DFT results

| Formula | Method | Remark | Result |
|---|---|---|---|
| crystalline Ta3TiN4 electrode on amorphous ZrO2, interfacial oxygen 2 nm⁻² | r²SCAN | a learned potential made the glass | metal work function after separation from the dielectric 4.639 eV; work per unit area to separate the interface without relaxation 3.862 J m-2 |
| Ru3Ag electrode on amorphous HfO2 | r²SCAN | a learned potential made the glass | metal work function after separation from the dielectric 4.196 eV; work per unit area to separate the interface without relaxation 1.164 J m-2 |
| crystalline W3ZrC4 electrode on amorphous HfO2, interfacial oxygen 4.5 nm⁻² | r²SCAN | a learned potential made the glass | metal work function after separation from the dielectric 5.046 eV |
| crystalline Sc electrode on amorphous ZrO2 | r²SCAN | a learned potential made the glass | metal work function after separation from the dielectric 3.393 eV; work per unit area to separate the interface without relaxation 5.750 J m-2 |
| largely disordered AlSc electrode on amorphous HfO2, interfacial oxygen 2 nm⁻² | r²SCAN | a learned potential made the glass | metal work function after separation from the dielectric 3.285 eV; work per unit area to separate the interface without relaxation 3.994 J m-2 |
| largely disordered W3La electrode on amorphous HfO2, interfacial oxygen 2 nm⁻² | r²SCAN | a learned potential made the glass | metal work function after separation from the dielectric 2.784 eV; work per unit area to separate the interface without relaxation 3.367 J m-2 |
| crystalline MoN electrode on amorphous HfO2, interfacial oxygen 7 nm⁻² | r²SCAN | a learned potential made the glass | metal work function after separation from the dielectric 6.252 eV |
| largely disordered Ti3Ni electrode on amorphous ZrO2, interfacial oxygen 2 nm⁻² | r²SCAN | a learned potential made the glass | metal work function after separation from the dielectric 3.671 eV; work per unit area to separate the interface without relaxation 3.861 J m-2 |
| crystalline HfZrN2 electrode on amorphous Al2O3, interfacial oxygen 4.5 nm⁻² | r²SCAN | a learned potential made the glass | metal work function after separation from the dielectric 5.191 eV |
| W3Co electrode on amorphous ZrO2 | r²SCAN | a learned potential made the glass | metal work function after separation from the dielectric 4.355 eV; work per unit area to separate the interface without relaxation 3.265 J m-2 |
| crystalline CrNb electrode on amorphous ZrO2, interfacial oxygen 2 nm⁻² | r²SCAN | a learned potential made the glass | metal work function after separation from the dielectric 4.531 eV; work per unit area to separate the interface without relaxation 3.403 J m-2 |
| crystalline TiVN2 electrode on amorphous Al2O3, interfacial oxygen 7 nm⁻² | r²SCAN | a learned potential made the glass | metal work function after separation from the dielectric 6.224 eV |
| crystalline NbW electrode on amorphous HfO2 | r²SCAN | a learned potential made the glass | metal work function after separation from the dielectric 4.577 eV; work per unit area to separate the interface without relaxation 2.904 J m-2 |
| Os3Tl electrode on amorphous ZrO2 | r²SCAN | a learned potential made the glass | metal work function after separation from the dielectric 4.235 eV; work per unit area to separate the interface without relaxation 0.431 J m-2 |
| Ti3Hf electrode on amorphous Al2O3 | r²SCAN | a learned potential made the glass | metal work function after separation from the dielectric 3.564 eV; work per unit area to separate the interface without relaxation 3.956 J m-2 |
| crystalline Nb3MoC4 electrode on amorphous ZrO2, interfacial oxygen 4.5 nm⁻² | r²SCAN | a learned potential made the glass | metal work function after separation from the dielectric 5.216 eV |